Q: What does HSEsol give for trigonal LiSrGeSe$_{3}$ (P$\bar{3}$1m)?
A: The calculated lowest direct bandgap is 2.47 eV, the mass per unit volume is 4.48 g cm⁻³ and the signed distance to the hull of all other phases (positive above) is 65 meV atom⁻¹.

Task: estimate the HSE result for rhombohedral Pt$_{2}$InSe$_{3}$ (R$\bar{3}$m).
Answer: calculated lowest direct bandgap 0.72 eV